First-principles data

the gas-phase protolysis HfI4 + HN(CH3)2 → Hf(N(CH3)2)I3 + HI by r2SCAN-D4//ωB97X-D3(BJ) (remark: the same calculation in ωB97M-V missed its lab check on transition metals' reaction enthalpies) -> enthalpy change from reactants to products at 298 K 41.7 kJ/mol
gas-phase ligand exchange Rh(EtCp)(cod) + AlH3 → RhH(cod) + AlH2(EtCp), cod: 1,5-cyclooctadiene by r2SCAN-D4//ωB97X-D3(BJ) (remark: not checked against measurements) -> enthalpy change from reactants to products at 298 K 116.6 kJ/mol
the gas-phase oxidative addition RuCl2(CO)2 + SiH2Cl2 → RuH(SiHCl2)Cl2(CO)2 by PBE0-D3(BJ)//ωB97X-D3(BJ) (remark: the same calculation in ωB97M-V missed its lab check on transition metals' reaction enthalpies; a species has a lower, rearranged form; a species has a lower isomer) -> enthalpy change from reactants to products at 298 K -45.5 kJ/mol
gas-phase reaction Ru(cyclo[CHCHCHCHN])(EtCp) + Si(NH2)4 → Ru(cyclo[CHCHCHCHN])(NH2) + Si(NH2)3(cyclo[C(CH2CH3)CHCHCHCH]), second reactant: a molecular model of an amino group; surface modeled: silicon nitride by PW6B95-D3(BJ)//ωB97X-D3(BJ) (remark: not checked against measurements) -> enthalpy change from reactants to products at 298 K 362.6 kJ/mol
gas-phase reaction Mo(CH3O)Cl3 + CH3OH → Mo(CH3O)2Cl2 + HCl by CCSD(T)//ωB97X-D3(BJ) (remark: the same calculation in ωB97M-V missed its lab check on transition metals' reaction enthalpies) -> enthalpy change from reactants to products at 298 K 8.6 kJ/mol
vapor-phase ligand metathesis of GeH2Cl2 with BH3 giving GeH3Cl and BH2Cl by PBE0-D3(BJ)//ωB97X-D3(BJ) (remark: not checked against measurements) -> enthalpy change from reactants to products at 298 K -32.4 kJ/mol
vapor-phase ligand metathesis of SnH3(CH3) with BH3 giving SnH4 and BH2CH3 by r2SCAN-D4//ωB97X-D3(BJ) (remark: not checked against measurements) -> enthalpy change from reactants to products at 298 K -38.4 kJ/mol
the gas-phase silylation Pt(CH3)2(cod) + SiH2Cl2 → Pt(SiHCl2)(CH3)(cod) + CH4, cod: 1,5-cyclooctadiene by PBE0-D3(BJ)//ωB97X-D3(BJ) (remark: not checked against measurements) -> enthalpy change from reactants to products at 298 K -130.9 kJ/mol
vapor-phase ligand metathesis of MoBr4 with SiCl4 giving MoBr3Cl and SiBrCl3 by PBE0-D3(BJ)//ωB97X-D3(BJ) (remark: not checked against measurements) -> enthalpy change from reactants to products at 298 K 13.7 kJ/mol
gas-phase reaction SiCl(CH3)3 + CH3SH → SiCl(CH3)2(SCH3) + CH4 by r2SCAN-D4//ωB97X-D3(BJ) -> enthalpy change from reactants to products at 298 K -63.5 kJ/mol
gas-phase reaction SiHF(CH3)2 + HF → SiHF2CH3 + CH4 by PW6B95-D3(BJ)//ωB97X-D3(BJ) -> enthalpy change from reactants to products at 298 K -154.0 kJ/mol
gas-phase abstraction Cu(hfac)(vtms) + OH → Cu(Si(CH2)(CH3)2(CHCH2))(hfac) + H2O, hfac: hexafluoroacetylacetonate, vtms: vinyltrimethylsilane, SiC5H12 by PW6B95-D3(BJ)//ωB97X-D3(BJ) (remark: the same calculation in ωB97M-V missed its lab check on transition metals' reaction enthalpies) -> enthalpy change from reactants to products at 298 K -70.4 kJ/mol